Mg-Rh-Sn compound MgRh4Sn6 (I-42m)
functional: r²SCAN
mean imaginary part of the interband dielectric function from 800 to 2500 nm: 19

Zr2Ni3Al5 (Cmc21)
functional: r²SCAN
mean imaginary part of the interband dielectric function from 800 to 2500 nm: 33

PrB4 (P4/mbm)
functional: r²SCAN
mean imaginary part of the interband dielectric function from 800 to 2500 nm: 31

La-Au-Al-Sn compound LaAu2AlSn (P4/nmm)
functional: r²SCAN
mean imaginary part of the interband dielectric function from 800 to 2500 nm: 25

Y2Pd2Sn (P4/mbm)
functional: r²SCAN
mean imaginary part of the interband dielectric function from 800 to 2500 nm: 34

CoPd5P (P4/mmm)
functional: r²SCAN
mean imaginary part of the interband dielectric function from 800 to 2500 nm: 35

SrLa2SnO (strontium lanthanum tin oxide) (P4/mmm)
functional: r2SCAN+rVV10
mean imaginary part of the interband dielectric function from 800 to 2500 nm: 18

Nb-V-Ir compound NbV2Ir3 (P4/mmm)
functional: r²SCAN
mean imaginary part of the interband dielectric function from 800 to 2500 nm: 30

BaAuAl6 (P4/mmm)
functional: r²SCAN
mean imaginary part of the interband dielectric function from 800 to 2500 nm: 31

Hf-Rh-Pd compound Hf3Rh2Pd2 (C2/m)
functional: r²SCAN
mean imaginary part of the interband dielectric function from 800 to 2500 nm: 34

Ti-Rh-Al compound TiRh3Al2 (P4/mmm)
functional: r²SCAN
mean imaginary part of the interband dielectric function from 800 to 2500 nm: 26

Sr2Ru2BP2 (C2/m)
functional: r²SCAN
mean imaginary part of the interband dielectric function from 800 to 2500 nm: 13

Ni-Ir-Pt compound NiIrPt6 (I4/mmm)
functional: r²SCAN
mean imaginary part of the interband dielectric function from 800 to 2500 nm: 87

Ba2Zn4Ge3Si (P-4m2)
functional: r²SCAN
mean imaginary part of the interband dielectric function from 800 to 2500 nm: 16

Ba2Pt6GeSb (R-3m)
functional: r²SCAN
mean imaginary part of the interband dielectric function from 800 to 2500 nm: 25

Sr2CuNiN2 (Pmmm)
functional: r²SCAN
mean imaginary part of the interband dielectric function from 800 to 2500 nm: 3.4

KCu6P2 (potassium copper phosphide) (P4/mmm)
functional: r²SCAN
mean imaginary part of the interband dielectric function from 800 to 2500 nm: 6.7

Y-Zn-In compound Y2Zn16In (R3m)
functional: r²SCAN
mean imaginary part of the interband dielectric function from 800 to 2500 nm: 45

Ba3AgAl4 (Pmmn)
functional: r²SCAN
mean imaginary part of the interband dielectric function from 800 to 2500 nm: 25

La4Sb3N2 (C2/m)
functional: r2SCAN+rVV10
mean imaginary part of the interband dielectric function from 800 to 2500 nm: 7.2

Sr-Mg-Ga compound SrMg2Ga6 (Immm)
functional: r²SCAN
mean imaginary part of the interband dielectric function from 800 to 2500 nm: 23

Rh-Ta-In compound Rh2TaIn (I4/mmm)
functional: r²SCAN
mean imaginary part of the interband dielectric function from 800 to 2500 nm: 24

Sr-Zn-Sn compound Sr2ZnSn3 (Pmm2)
functional: r²SCAN
mean imaginary part of the interband dielectric function from 800 to 2500 nm: 19

AuRh2Te4 (gold rhodium telluride) (C2/m)
functional: r²SCAN
mean imaginary part of the interband dielectric function from 800 to 2500 nm: 28